## α-quartz GeO2 [P3121], N on O's site next to interstitial H, charge +1, C1 symmetry, local vibrational mode: the 2nd highest of 3, a bend or wag of H across its bond to N
PBEsol at r2SCAN's lattice results
ν_harm: 1152 cm⁻¹

## zinc-blende CdTe [F-43m], Sn on Cd's site, charge +2, atom: Cd with 4 Te at 2.81 to 2.96 Å, 4.7 Å from the defect
r2SCAN ΔSCF results
remark: such values missed their lab check, which had only other elements
Cd 3d core-electron binding energy shift (ΔCEBE) relative to the pristine lattice: 0.57 eV
initial-state contribution to the Cd 3d core-level shift relative to the perfect crystal: 0.58 eV
final-state contribution to the Cd 3d core-level shift relative to the perfect crystal: -0.01 eV

## cyclic CH2CH2CH2CH2CH2 adsorbed on Al-terminated Ni2Al3(10-11)
rev-vdW-DF2 results
remark: this method missed its lab check
adsorption energy E_ads (negative = bound): -0.42 eV
formation energy referenced to gas-phase CH4 and H2: 3.04 eV

## the reaction Ir(CH2CH)(acac)* → Ir(acac)* + CH2CH* on Ir(100), acac: acetylacetonate
rev-vdW-DF2 results
dTS(Ir-C), breaking bond: 2.45 Å
rigid-slab imaginary frequency at the first-order saddle point, given as a positive number: 230 cm⁻¹
net atomic Bader charges summed over the adsorbate in the transition state: -0.08 e
ΔE_ZPE‡ for the forward reaction: -0.06 eV